In-Zn-O in the amorphous phase (In:Zn at. ratio 1:5), In atom (bonded to 6 O; 2.76 Å from the defect) at interstitial H (charge +1; as a hydroxyl; nearest metals Zn at 2.2 Å, Zn at 2.4 Å, Zn at 2.6 Å, Zn at 2.7 Å and In at 2.8 Å) / HSE06 on r2SCAN geometries (remark: such values missed their lab check, which had only other elements; a learned potential made the glass) / C_Q (e²qQ/h) of ¹¹⁵In: -100 MHz
zinc-blende InSb (space group F-43m), Ag on In's site / r2SCAN+rVV10 with HSE06 band edges (remark: an unsure finite-size correction; spin-orbit coupling matters here, and is left out; less sure for a partly filled d or f shell; a charge may not be stable; this method missed its lab check) / (2-/-) thermodynamic transition level above the valence band edge: 0.30 eV / (2-/-) thermodynamic transition level below the conduction band edge: 0.06 eV [observed: InSb (F-43m): defect level above the valence band 50 meV (for Ag, acceptor, doubly ionized)]
α-cristobalite SiO2(101) with 4.9 single silanols per nm², reaction O-InMe2* + glycol → O-InMe(OCH2CH2OH)* + CH4 (co-reactant's ligand exchange; following O-H* + InMe3 → O-InMe2* + CH4; the grafted In is bonded to one O and one OH of the surface), 1.63 nm² cell / rev-vdW-DF2//r2SCAN+rVV10 (remark: not checked against measurements) / overall reaction energy ΔE (isolated reactants → isolated products): -0.92 eV / reaction energy from separated reactants to separated products at the most favorable site found: -1.33 eV / pre-desorption reaction energy E$_{rxn}$ (vs. separated reactants): -1.11 eV / energy required to desorb the gaseous product: 0.19 eV
N(CH$_3$)$_2$ adsorbates on η2-CuAl(001) with Al/Cu termination, b < c < a axis convention, in-plane cell area 1.23 nm² / rev-vdW-DF2 (remark: not checked against measurements; the surface itself rearranges) / average formation energy ΔE$_{form}$ per adsorbed species at 2.4 adsorbates/nm², with gaseous CH$_4$, NH$_3$ and H$_2$ as references: 0.76 eV / average formation energy ΔE$_{form}$ per adsorbed species at 3.2 adsorbates/nm², with gaseous CH$_4$, NH$_3$ and H$_2$ as references: 0.87 eV / average formation energy ΔE$_{form}$ per adsorbed species at 4.1 adsorbates/nm², with gaseous CH$_4$, NH$_3$ and H$_2$ as references: 0.98 eV / average formation energy ΔE$_{form}$ per adsorbed species at 4.9 adsorbates/nm², with gaseous CH$_4$, NH$_3$ and H$_2$ as references: 1.08 eV
hydroxylated m-HfO$_2$(001) surface at a bridging OH coverage of 7.6 nm⁻², band of the O-H stretch of OH bonded to two Hf (one mode per cell) at the reacting site before the step O-H* + O-MoO2Cl* → (O)2MoO2* + HCl (earlier: MoO2Cl2 binds at O-H and loses Cl as HCl), in-plane cell area of 1.1 nm² / DFT (PBEsol) (remark: not checked against measurements; rough, from few k-points) / integrated IR absorption intensity per cell, summed over both in-plane polarisations: 8.8 km/mol
Al$_2$SiO$_5$ in non-crystalline form, reaction Al-O + HBr → Al-Br + H-O of one molecule with one Al-O bond, attack on Al bonded to 4 O, cleaving one typical 1.81 Å bond to O that links 3 Al, at 110° and 115° to that bond / transition-state theory on r2SCAN+rVV10 (remark: not checked against measurements; a learned potential made the glass; other bonds change too; the attacked bond doesn't fully break; no tunnelling or back reaction) / log10 prefactor (s⁻¹, incl. ZPE term, 25 °C): 13.4 / log10 prefactor (s⁻¹, incl. ZPE term, 400 °C): 12.9 / log10 prefactor (s⁻¹, incl. ZPE term, 900 °C): 12.7
amorphous In-Ga-Zn oxide (In:Ga:Zn = 1:3:6), metal atom (of those within 4 Å) whose 1s level changes most at an O vacancy (charge +2) / LAK ΔSCF on r2SCAN geometries (remark: not checked against measurements; a learned potential made the glass; without the cell's charged background, about 0.2 eV higher per unit of positive charge; some sites aren't minima in HSE06; some sites include a lasting rearrangement of the glass) / average Zn 2p binding energy shift for 24 sites occupied by Zn, with respect to the Zn average in the defect-free film: 0.64 eV / lowest Zn 2p binding energy shift among 24 Zn sites with respect to the Zn average in the defect-free film: -0.66 eV / Zn 2p binding energy minus its mean over Zn atoms in the defect-free film, highest of 24 sites where the atom in question is Zn: 1.34 eV / Zn 2p core-level shift (CLS) averaged over the 17 sites with 3 O as bonded neighbours and referenced to the mean Zn binding energy in the defect-free film: 0.80 eV / Zn 2p core-level shift (CLS) averaged over the 7 sites with 4 O as bonded neighbours and referenced to the mean Zn binding energy in the defect-free film: 0.22 eV
In-Zn-O in the amorphous phase (In:Zn at. ratio 2:1), In atom (with a share of the trapped electrons; neighbours O at 2.08, 2.10, 2.17 and 2.27 Å; nearest metal In at 2.77 Å; 3.09 Å from the defect) at interstitial H (charge -1; as a hydroxyl; nearest metals Zn at 2.4 Å, Zn at 2.5 Å, In at 2.7 Å, In at 2.8 Å and In at 3.0 Å) / r2SCAN meta-GGA (remark: such values missed their lab check, which had only other elements; a learned potential made the glass; metals trap two of the electrons, and in HSE06 such forms are almost never as stable as charge +1; includes a lasting rearrangement of the glass) / C_Q (e²qQ/h) of ¹¹⁵In: 143 MHz / η (EFG): 0.09
reaction Ru(EtCp)2* → Ru(cyclo[C(CHCH3)CHCHCHCH])(EtCp)* + H* on Al-terminated RuAl(100) precovered with 6.2 CH3 per nm², in-plane cell area 1.61 nm² / harmonic transition-state theory on r2SCAN+rVV10//rev-vdW-DF2 (remark: the same calculation in rev-vdW-DF2 missed its lab check on clean surfaces' barriers; may be too fast, as any rise to the separated fragments isn't counted) / log10 k$_{fwd}$ (s⁻¹) at 200 °C: -5.5 / log10 k$_{fwd}$ (s⁻¹) at 300 °C: -2.2 / log10 k$_{fwd}$ (s⁻¹) at 400 °C: 0.1 / log10(s$_r$) at 300 °C, with s$_r$ the reactive sticking coefficient without blocking by the layer: -12.5
amorphous oxide with a metal composition of In:Ga:Zn = 5:1:6, In atom (bonded to 5 O and 1 H; to 5 O without the defect; 2.06 Å from the defect) at an O vacancy with one H 2.0 Å away (charge -1; as H on metal; the missing O was bonded to 1 In, 1 Ga and 1 Zn; the metals nearest to the vacant site are Zn at 1.6 Å, Ga at 1.7 Å, In at 2.3 Å, Zn at 3.4 Å and In at 3.4 Å) / HSE06 on r2SCAN geometries (remark: such values missed their lab check, which had only other elements; a learned potential made the glass; it may ionize in a larger cell; metals trap two of the electrons, and in HSE06 such forms are almost never as stable as charge +1) / C_Q (e²qQ/h) of ¹¹⁵In: -172 MHz
(100)-oriented Si$_{0.5}$Ge$_{0.5}$ (2×1 surface reconstruction, termination of 1 H/dimer atom), recoil ejection of SiH from the surface, kick 50° from the outward normal at a random open azimuth to the group SiH as a whole, which has 3 Si-Ge bonds to the surface and whose Si lies 1.47 Å below the highest atom, 1.22 nm² cell at 0 K, one trajectory after a recoil of 8.626 eV, the departing fragment being the kicked atoms with any ligands that hung on them, less any that have broken away / r2SCAN molecular dynamics / sum of the atomic-sphere magnetic moments of the departing fragment at 10.83 fs: 0.00 μ_B / sum of the atomic-sphere magnetic moments of the departing fragment at 23.6 fs: 0.00 μ_B / sum of the atomic-sphere magnetic moments of the departing fragment at 40.92 fs: 0.01 μ_B / sum of the atomic-sphere magnetic moments of the departing fragment at 62.96 fs: 0.14 μ_B / sum of the atomic-sphere magnetic moments of the departing fragment at 86.08 fs: 0.15 μ_B / sum of the atomic-sphere magnetic moments of the departing fragment at 110.96 fs: 0.17 μ_B
orthorhombic (Pca2_1) HfO$_2$(001) ferroelectric capacitor with Ti-terminated TiN(111) electrodes at zero bias, abrupt-interface monodomain model, film of 10 cation planes numbered in the direction P points, TiN (rock salt) epitaxially strained to the film, P vs. cubic fluorite / r2SCAN+rVV10 (remark: not checked against measurements) / layer-projected DOS at the Fermi energy, cation layer 1: 0.23 per eV per cation / layer-projected DOS at the Fermi energy, cation layer 2: 0.010 per eV per cation / layer-projected DOS at the Fermi energy, cation layer 3: 0.0012 per eV per cation / layer-projected DOS at the Fermi energy, cation layer 4: 9.5e-05 per eV per cation / layer-projected DOS at the Fermi energy, cation layer 5: 7.5e-06 per eV per cation / layer-projected DOS at the Fermi energy, cation layer 6: 9.8e-06 per eV per cation